Task: estimate the optB86b-vdW result for a bilayer of MoSiGeN4 (N-Si-N-Mo-N-Ge-N from the bottom) on MoSi2N4 in AbBcBbA BaAcAaB stacking (stacking notation starts at the bottom, capitals mark anions, common in-plane lattice imposed on the layers) (remark: not checked against measurements).
Answer: van der Waals gap (distance between facing atomic planes) 2.871 Å, electrostatic potential jump from the vacuum below to the vacuum above -569.1 mV, wavenumber of the rigid-layer shear mode 24.2 cm-1 and layer-breathing phonon frequency with the layers treated as rigid 33.2 cm-1